Computed values

LAK on r²SCAN geometries run on a-InGaZnO₄ model prepared by cooling at 270 K/ps, O atom (bonded to 2 In, 1 Ga and 1 Zn; 2.60 Å from the defect) at interstitial H (charge +1; as a hydroxyl; nearest metals In at 2.5 Å, Zn at 2.5 Å, Zn at 2.7 Å, Zn at 2.7 Å and In at 2.7 Å) (remark: such values missed their lab check; a learned potential made the glass) finished: ¹⁷O quadrupole coupling constant (C_Q) = -1.25 MHz